Computed values

Formula	Space group	Case	Theory	n-type Schottky barrier height on GaN(101̄0) (r2SCAN with HSE06 band edges) [eV]	Hole injection barrier EF − E_VBM at the junction with GaN(101̄0) (r2SCAN, HSE06-corrected band edges) [eV]
cubic BIn₂Sc₆	Fm3̄m	partner: GaN(10-10), face: (3 1 1)	r2SCAN with HSE06's edges	0.94	2.26